Q: What does HSE06 hybrid DFT give for the chromium interstitial in CaF2 (No. 225)?
A: The distance from the Cr atom to its nearest neighbour, F (charge +3) is 1.93 Å, the distance from the Cr atom to its nearest neighbour, F (charge +2) is 2.03 Å, the distance from the Cr atom to its nearest neighbour, F (charge +1) is 2.34 Å, the distance from the Cr atom to its nearest neighbour, F (charge -1) is 2.28 Å, the distance from the Cr atom to its nearest neighbour, F (charge -3) is 2.35 Å and the distance from the Cr atom to its nearest neighbour, Ca (charge -4) is 2.65 Å.